Computed values

PBEsol+D3 gives Cu3AgZn2Sn2S8 (space group P1) (remark: doubtful: it includes the strain energy of another functional's geometry) a mixing energy relative to Cu2ZnSnS4 and Ag2ZnSnS4 in the Pmc21 structure of -1.347 meV/atom.